First-principles data

bare α-Al2O3(0001), surface Al atom (bonded to 3 O, and to N of the adsorbate; 0.3 Å above the adsorbate-free surface's top heavy atom; one of 2 alike) beside intact adsorbed Ta(NtBu)(NEt2)3, coverage 0.73 per nm² by HSE06 ΔSCF on r²SCAN+rVV10 geometries (remark: its lab check passed, but had no case like this; partly dissociated, with a bond stretched by over 18%) -> aluminum 2p3/2 core-electron binding energy shift (ΔCEBE) from the same level in the substrate -0.99 eV
Si<sub>0.5</sub>Ge<sub>0.5</sub>(100)-2×1 with 1 ML of H (one on every dimer atom), Al atom (in C2H6Al; bonded to 2 C, and to Si of the surface) of the adsorbed product of the step Si-H* + AlMe3 → Si-AlMe2* + CH4, coverage 0.82 per nm² by r²SCAN ΔSCF on r²SCAN+rVV10 geometries (remark: not checked against measurements; one random arrangement of the alloy; the product may have lower forms) -> Al 2p3/2 BE shift from Al bound to 3 C in gas-phase TMA -1.36 eV, initial state contribution to the Al 2p3/2 XPS shift relative to Al bonded to 3 C in trimethylaluminium vapour 0.93 eV, screening contribution to the Al 2p3/2 binding-energy shift relative to gas-phase TMA (Al bonded to 3 C) -2.29 eV